DFT results

With LAK on r2SCAN geometries, we obtain for an O atom (bonded to 1 In and 2 Ga; 2.96 Å from the defect) at interstitial H (charge -1; as a hydroxyl; nearest metals In at 2.5 Å, Ga at 2.5 Å, Ga at 2.6 Å, Zn at 2.6 Å and In at 3.1 Å) in underdense amorphous InGaZnO$_4$ of density 5.53 g/cm³ (remark: such values missed their lab check; a learned potential made the glass; metals trap two of the electrons, and in HSE06 such forms are almost never as stable as charge +1; includes a lasting rearrangement of the glass; the sign means little, as η is near 1) a quadrupole coupling C_Q of ¹⁷O of 4.40 MHz.